DFT results

r2SCAN+U gives monoclinic Li4NiCo3P4O16 [Pm] a mean Bader basin volume (Li) of 3.0 Å³, a mean Bader basin volume (Ni) of 9.2 Å³, a mean Bader basin volume (Co) of 9.6 Å³, a mean Bader basin volume (P) of 2.8 Å³ and a mean Bader basin volume (O) of 13.8 Å³. DFT (r2SCAN) gives CaYAu6 [C2/m] a mean Bader basin volume (Ca) of 12.0 Å³, a mean Bader basin volume (Y) of 13.8 Å³ and a mean Bader basin volume (Au) of 22.2 Å³. DFT (r2SCAN) gives tetragonal AlPt2SrSi [I-4m2] a mean Bader basin volume (Sr) of 17.5 Å³, a mean Bader basin volume (Pt) of 29.4 Å³, a mean Bader basin volume (Al) of 6.7 Å³ and a mean Bader basin volume (Si) of 13.6 Å³. r2SCAN+rVV10 predicts that hexagonal TaCs6P4 [P6_3mc] has a mean Bader basin volume (Cs) of 40.0 Å³, a mean Bader basin volume (Ta) of 16.7 Å³ and a mean Bader basin volume (P) of 41.1 Å³. r2SCAN+rVV10 predicts that C14H32Br6P2Se [P-1] has a mean Bader basin volume (C) of 9.6 Å³, a mean Bader basin volume (H) of 6.4 Å³, a mean Bader basin volume (P) of 7.8 Å³, a mean Bader basin volume (Se) of 22.9 Å³ and a mean Bader basin volume (Br) of 37.5 Å³. DFT (r2SCAN) gives rhombohedral Al4PdYGe2 [R-3m] a mean Bader basin volume (Y) of 16.4 Å³, a mean Bader basin volume (Pd) of 35.8 Å³, a mean Bader basin volume (Al) of 8.6 Å³ and a mean Bader basin volume (Ge) of 34.3 Å³. DFT (r2SCAN) gives orthorhombic MoIn2TeO8 [Cmmm] a mean Bader basin volume (In) of 11.4 Å³, a mean Bader basin volume (Mo) of 9.9 Å³, a mean Bader basin volume (Te) of 11.3 Å³ and a mean Bader basin volume (O) of 13.1 Å³. DFT (r2SCAN) gives Fe3Ni2Ir4 [C2/m] a mean Bader basin volume (Fe) of 9.8 Å³, a mean Bader basin volume (Ni) of 11.2 Å³ and a mean Bader basin volume (Ir) of 16.0 Å³.